Computed values

h-BN in No. 194, complex formed by a Be dopant on a B site and a Si dopant on a B site (Be(B)–Si(B)), at the measured lattice, charge +1, spin 1/2, about C1 symmetry, nucleus: B with 3 N at 1.43 to 1.45 Å, 1.45 Å from the atom with the most spin; HSE06 hybrid DFT (remark: in a test radical the isotropic part was over 25% off the all-electron value); a_iso(¹¹B) -19.6 MHz; dipolar hyperfine coupling T of ¹¹B (A∥ = a_iso + 2T) 3.15 MHz